compound & symmetry & system & method & remark & result \\
\hline
Aurivillius-phase strontium bismuth tantalate & #36 & N on the O site (N$_\text{O}$), Wyckoff position 8b at (0.16, 0.32, 0.48) & r²SCAN with HSE06 band edges & further charges may be stable & emission linewidth at 300 K for electron capture by the 0 charge state 0.66 eV \\
perovskite sodium uranate(V) & - & (100) slab, top layer 2 O, then NaO & r²SCAN+U & - & surface energy γ 1.09 J m-2 \\
BaZnF4 & Cmc21 & O on F's site, site 4a at 0 0.47 0.36 & r²SCAN with HSE06 band edges & - & (+1/0) defect level above the top of the valence band 1.40 eV; (+1/0) defect level below the bottom of the conduction band 5.74 eV; (0/-1) defect level above the top of the valence band 2.77 eV; (0/-1) defect level below the bottom of the conduction band 4.37 eV \\
Y2FeCrO6 & P21/c & (010) surface, ending in 2 O over Y & r²SCAN+U & - & offset of occupied surface levels above the VB edge 0.28 eV; mean tensile surface stress (τ$_{11}$ + τ$_{22}$)/2 0.7 N/m \\
tellurantimony (antimony telluride) & - & (01-111) slab, top layer Te (out of SbTe), then Sb (out of SbTe) and Te, from the bulk band edges & r²SCAN+rVV10 & - & VBM depth below vacuum 4.55 eV \\
pyrochlore yttrium dititanate & - & neutral O vacancy (V$_\text{O}$), at (0.42, 0.12, 0.12), Wyckoff 48f, μ_O at the O-rich limit & r²SCAN & - & E$_{form}$ 5.53 eV \\
triclinic Mo$_3$InMgLiO$_{12}$(010) slab & #2 & top layer O, then 2 O and Mo, from the bulk band edges & HSE & - & VBM depth below vacuum 9.64 eV \\
tetragonal BiAgF$_4$(101) slab & #123 & top layer F, then F and AgBi & r²SCAN & - & offset of occupied surface levels above the VB edge 0.17 eV; mean tensile surface stress (τ$_{11}$ + τ$_{22}$)/2 0.8 N/m \\
monoclinic Zr$_2$Sc$_6$N(100) slab & #15 & top layer Sc$_3$Zr, then N & r²SCAN & - & surface relaxation Δz of the outer Zr atoms (relative to the slab center, outward positive) -0.12 angstrom; surface relaxation Δz of the outer Sc atoms (relative to the slab center, outward positive) -0.02 angstrom \\
celestine (strontium sulfate) & #62 & (001) slab, top layer O, then O and Sr & r²SCAN & - & surface relaxation Δz of the outer O atoms (relative to the slab center, outward positive) 0.05 angstrom \\
cadmium silicon phosphide chalcopyrite & - & P vacancy (V$_\text{P}$) & r²SCAN with HSE06 band edges & further charges may be stable & unpaired electron count at charge +3 0.00; unpaired electron count at charge +1 0.00; unpaired electron count at charge 0 1; unpaired electron count at charge -1 0.00 \\
SrRu3O9 & P21/m & (001) surface, ending in half a plane of O over 2 O and Ru2O & r²SCAN & - & E$_{vac}$ − E$_F$ 6.56 eV \\
triclinic SbPS$_4$ (antimony thiophosphate) & #2 & Cl on the S site (Cl$_\text{S}$), crystallographic site 2i, (x, y, z) = (0.24, 0.63, 0.66) & r²SCAN+rVV10 with HSE06 band edges & - & zero-phonon line energy E$_{ZPL}$ for capture of an electron by the defect with charge 0 1.63 eV; reorganization energy for electron capture by the q = 0 defect 1.03 eV; ⟨ħω⟩ (e⁻ capture, initial q = 0) 33 meV; S (Huang–Rhys, lower bound) for e⁻ capture at q = 0 30.8; classical CC-diagram barrier to nonradiative electron trapping by a defect of charge 0 0.09 eV; free-to-bound emission peak (radiative electron capture, initial q = 0) 0.60 eV \\
cubic HfGe(100) slab & #225 & top layer HfGe, then HfGe & r²SCAN & - & mean tensile surface stress (τ$_{11}$ + τ$_{22}$)/2 2.7 N/m \\
TbErAg2Se4 & Cmm2 & Se vacancy, site 4e at 0 0.3 0.28, in the growth that favours it most & r²SCAN with HSE06 band edges & further charges may be stable & E$_{form}$ at the VBM (q = +2) 1.44 eV; E$_{form}$ at the VBM (q = +1) 2.49 eV; E$_{form}$ at the VBM (q = 0) 2.68 eV \\
triclinic Ge$_3$Si$_{13}$(-211) slab & #1 & top layer Ge$_2$Si$_6$, then GeSi$_7$, from the bulk band edges & HSE & - & EA 4.11 eV \\
Ca2Hf3O8 & C2/m & (110) surface, ending in O over O and Ca & r²SCAN & - & surface energy γ 1.24 J m-2 \\
NbFeGe & Amm2 & (010) surface, ending in half a plane of Fe over Ge and, on the other side, ending in half a plane of Fe over NbFeGe & r²SCAN & - & averaged surface energy E$_{surf}$ 2.24 J m-2; half the trace of the mean surface stress tensor (tensile positive) 1.7 N/m \\
rhombohedral Lu$_4$Ba$_3$O$_9$ & #146 & Zr on the Lu site (Zr$_\text{Lu}$), 3a (0, 0, 0.3) & HSE & further charges may be stable & ZPL (h⁺ capture at q = 0) 4.52 eV; Franck–Condon shift for hole capture at charge 0 0.73 eV; mean energy of the phonons coupled to hole capture by a centre of charge 0 44 meV; Huang–Rhys factor S (lower bound, hole capture, q = 0) 16.8; classical hole capture barrier from the configuration coordinate diagram (initial charge 0) 4.89 eV; PL band maximum ħω_max for radiative capture of a VBM hole in charge state 0 3.79 eV \\
tetragonal Fe$_2$As (diiron arsenide) & #129 & (001) slab, top layer FeAs, then 2 Fe & r²SCAN & - & surface energy γ 0.78 J m-2 \\
cubic K$_4$GeSe$_4$ & #218 & Se vacancy (V$_\text{Se}$), crystallographic site 24i, (x, y, z) = (0.1, 0.35, 0.61) & r²SCAN+rVV10 with HSE06 band edges & further charges may be stable & (+2/+1) defect level above the top of the valence band 0.53 eV; (+2/+1) defect level below the bottom of the conduction band 2.70 eV; (+1/0) defect level above the top of the valence band 1.12 eV; (+1/0) defect level below the bottom of the conduction band 2.11 eV \\
krieselite (Al$_2$GeO$_4$F$_2$) & - & (010) slab, top layer F, then AlO & r²SCAN & - & surface relaxation Δz of the outer F atoms (relative to the slab center, outward positive) 0.87 angstrom \\
A15 V$_3$Ge(110) slab & - & top layer a half layer of Ge, then V & r²SCAN & - & E$_{vac}$ − E$_F$ 4.51 eV \\
triclinic LaBN$_2$(001) slab & #2 & top layer LaN, then N & r²SCAN & - & empty surface state depth below E$_C$ 0.52 eV; mean tensile surface stress (τ$_{11}$ + τ$_{22}$)/2 -0.2 N/m \\
tetragonal Al$_4$RuSc$_5$(001) slab & #123 & top layer Sc, then Ru and, on the other side, top layer Al, then Sc, Al, Sc, Al, Sc and Al & r²SCAN & - & averaged surface energy E$_{surf}$ 1.41 J m-2; half the trace of the mean surface stress tensor (tensile positive) 1.7 N/m \\
tetragonal Fe$_4$CaRbAs$_4$(100) slab & #123 & top layer CaFe$_2$As$_2$, then RbFe$_2$As$_2$ & r²SCAN & - & E$_{vac}$ − E$_F$ 4.60 eV \\
monoclinic GaIn$_3$N$_4$ & #8 & Sn on the In site (Sn$_\text{In}$), 2a (0.49, 0, 0.49) & HSE & further charges may be stable & (+1/0) defect level above the top of the valence band 1.02 eV; (+1/0) defect level below the bottom of the conduction band 0.00 eV \\
triclinic MoSb$_2$O$_6$(1-10) slab & #2 & top layer O, then MoSb$_2$, O and 2 O & r²SCAN & - & surface relaxation Δz of the outer O atoms (relative to the slab center, outward positive) 0.30 angstrom \\
double perovskite CaBa$_2$TeO$_6$ & - & F on the O site (F$_\text{O}$) & r²SCAN with HSE06 band edges & - & emission bandwidth at 300 K for hole capture by a center of charge -1 0.76 eV \\
monoclinic Hf(SeO$_3$)$_2$ (hafnium selenite) & #14 & (011) slab, top layer O, then Se and O & r²SCAN & - & surface relaxation Δz of the outer O atoms (relative to the slab center, outward positive) -0.26 angstrom \\
hexagonal AlZnLa$_3$S$_7$ & #173 & Si on the Al site (Si$_\text{Al}$), growth conditions most conducive to defect formation & r²SCAN with HSE06 band edges & - & E$_{form}$ at the VBM (q = +1) -1.80 eV; E$_{form}$ at the VBM (q = -1) 3.71 eV \\
YNb$_{0.25}$Ta$_{0.75}$O$_4$ & #15 & disordered solid solution & r²SCAN & - & mixing energy 0.2 meV/atom; interaction parameter Ω 0.007 eV per shared site; theoretical density 7.03 g/cm3; (V − V$_{Vegard}$)/V$_{Vegard}$ 0.0 % \\